First-principles data

Crystal, Functional, Remark, Result
Cmcm Fe3Al2Si4(010) on Fm-3m Au(110), r2SCAN+rVV10, -, interfacial work of separation 3.14 J m-2; minimum atom–atom distance between film and substrate 2.50 Å; Φ(Fe3Al2Si4) − Φ(Au) -0.917 eV
"Pnma SrZnO2(100) on Fd-3m Si(111), fit 2", r2SCAN+rVV10 with HSE06 band edges, -, ΔEv (SrZnO2 relative to Si) -1.98 eV; ΔEc (SrZnO2 relative to Si) 0.759 eV
"AgCuS (110)/cubic LaAlO3 (110) heterojunction, lattice match 2", r2SCAN+rVV10 with HSE06 band edges, -, ΔEv (AgCuS relative to LaAlO3) 3.22 eV; ΔEc (AgCuS relative to LaAlO3) -0.523 eV
V on AlP(110), r2SCAN, -, interface energy per unit area 0.290 J m-2
"CaCd2As2 (10-11)/PbS (100) heterojunction, lattice match 3", r2SCAN+rVV10 with HSE06 band edges, -, ΔEv (CaCd2As2 relative to PbS) 0.475 eV; ΔEc (CaCd2As2 relative to PbS) 0.937 eV
TaB2 (10-11) deposited on AlTaO4 (001), r2SCAN+rVV10, this method failed a lab check: work of separation, interfacial work of separation 1.07 J m-2
NiSi (011) contact on Ba3P4 (010), r2SCAN+rVV10 with HSE06 band edges, this method failed a lab check: a barrier's change between two metals on one substrate, Schottky barrier Φn 0.573 eV; Schottky barrier Φp 0.497 eV
Fm-3m ThSe(100) on F-43m CdS(100), r2SCAN+rVV10, -, minimum atom–atom distance between film and substrate 3.00 Å; interface dipole potential step ΔV -0.963 eV
R-3c Ga2O3(01-12) on Fm-3m NaCl(110), r2SCAN+rVV10, -, interfacial work of separation 0.664 J m-2; minimum atom–atom distance between film and substrate 2.16 Å; interface dipole potential step ΔV 0.883 eV
AlGaAs2 (100) [zincblende (110)] deposited on HfS2 (0001), r2SCAN+rVV10, -, interfacial work of separation 0.219 J m-2; minimum atom–atom distance between film and substrate 3.26 Å; interface dipole potential step ΔV -0.191 eV
Cmcm BaPd(111) on Fm-3m MgS(100), r2SCAN+rVV10 with HSE06 band edges, this method failed a lab check: a barrier's change between two metals on one substrate, Schottky barrier Φn 0.916 eV; Schottky barrier Φp 2.92 eV
PdHg (110) deposited on BiTi8O7 (010), r2SCAN+rVV10, -, interfacial work of separation 1.69 J m-2; minimum atom–atom distance between film and substrate 2.72 Å; Φ(PdHg) − Φ(BiTi8O7) 1.38 eV
Ba2ZrO4 (110) deposited on Sb2S3 (101), r2SCAN+rVV10, -, interfacial work of separation 0.552 J m-2; minimum atom–atom distance between film and substrate 1.95 Å; interface dipole potential step ΔV -0.880 eV
SrCN2 (01-12)/CuInS2 (110) heterojunction, r2SCAN+rVV10 with HSE06 band edges, -, ΔEv (SrCN2 relative to CuInS2) -1.63 eV; ΔEc (SrCN2 relative to CuInS2) 1.59 eV
CaCd2As2 (0001) deposited on TlSbTe2 (0001), r2SCAN+rVV10, -, interfacial work of separation 0.506 J m-2; minimum atom–atom distance between film and substrate 3.13 Å; interface dipole potential step ΔV 0.329 eV
BaBr2 (100) deposited on In2O3 (100), r2SCAN+rVV10, -, interfacial work of separation 0.856 J m-2; minimum atom–atom distance between film and substrate 2.42 Å; interface dipole potential step ΔV -0.207 eV